Calculated properties

Within PBEsol on HSE06 geometries, In on the Ga site paired with Mn on the Ga site in gallium nitride (charge -1, spin 5/2, about Cs symmetry, nucleus: Ga with 4 N at 1.90 to 1.97 Å, 3.17 Å from the atom with the most spin) (remark: the isotropic part lacks core polarization) is found to have an isotropic ⁶⁹Ga hyperfine coupling a of 10.8 MHz and an axial ⁶⁹Ga hyperfine coupling b (A∥ = a + 2b) of 0.67 MHz.

Within r2SCAN on HSE06 geometries, O on the As site paired with Sn on the Ga site in gallium arsenide (charge +1, spin 1/2, about C3v symmetry, nucleus: Ga with 1 O at 2.03 Å and 3 As at 2.44 to 2.51 Å, 3.82 Å from the atom with the most spin, mean of 3 alike) (remark: this charge is never the stable one; the isotropic part lacks core polarization; in a test radical the isotropic part was over 25% off the all-electron value) is found to have an isotropic ⁶⁹Ga hyperfine coupling a of -5.58 MHz and an axial ⁶⁹Ga hyperfine coupling b (A∥ = a + 2b) of 1.88 MHz.

Within DD-PBE0 on HSE06 geometries, Mo on Ga's site in beta-Ga2O3 in C2/m (charge +1, spin 1, on the Ga site with 6 O at a mean 2.00 Å, about C1 symmetry, nucleus: Ga with 4 O at 1.83 to 1.85 Å, 3.38 Å from the atom with the most spin) (remark: the isotropic part lacks core polarization) is found to have an isotropic ⁶⁹Ga hyperfine coupling a of 29.1 MHz and an axial ⁶⁹Ga hyperfine coupling b (A∥ = a + 2b) of 1.49 MHz.

Ga on the Al site paired with Zn on the Al site in alpha-alumina (charge +1, spin 1, about C1 symmetry, nucleus: Ga with 6 O at 1.88 to 2.08 Å, part of the defect, 4.92 Å from the atom with the most spin) was studied in DD-PBE0 on HSE06 geometries (remark: HSE06, which gave the structure, may spread the hole too far; the isotropic part lacks core polarization), where its isotropic ⁶⁹Ga hyperfine coupling a equals -15.1 MHz and its axial ⁶⁹Ga hyperfine coupling b (A∥ = a + 2b) equals 0.55 MHz.

Within PBEsol on HSE06 geometries, Cr on the Ga site in gallium phosphide (charge 0, spin 3/2, about C3v symmetry, nucleus: Ga with 4 P at 2.35 to 2.36 Å, 3.81 Å from the atom with the most spin, mean of 3 alike) (remark: the isotropic part lacks core polarization) is found to have an isotropic ⁶⁹Ga hyperfine coupling a of 17.0 MHz and an axial ⁶⁹Ga hyperfine coupling b (A∥ = a + 2b) of 0.35 MHz.

Within HSE, Os on the Ga site in IGZO in No. 10 (Ga and Zn ordered in rows, charge 0, spin 3/2, about Cs symmetry, nucleus: Ga with 5 O at 1.92 to 2.00 Å, 3.19 Å from the atom with the most spin) (remark: the isotropic part lacks core polarization) is found to have an isotropic ⁶⁹Ga hyperfine coupling a of -17.7 MHz and an axial ⁶⁹Ga hyperfine coupling b (A∥ = a + 2b) of 0.33 MHz.